First-principles data

With r²SCAN, we obtain for Zn₃Pd₂Ca₄ (space group #12) a field gradient Vzz (Pd) of 8.07 ×10²¹ V/m², a field gradient's asymmetry (Pd) of 0.52, a quadrupole coupling size (Pd) of 129 MHz and a highest NQR line (Pd) of 36.9 MHz.
Calculations on LiRb₂AsI₆ (space group #79) with r²SCAN+rVV10 yield a field gradient Vzz (Rb) of -1.61 ×10²¹ V/m², a field gradient's asymmetry (Rb) of 0.41, a quadrupole coupling size (Rb) of 5.21 MHz, a highest NQR line (Rb) of 2.68 MHz, a field gradient Vzz (Li) of 0.03 ×10²¹ V/m² and a field gradient's asymmetry (Li) of 0.00.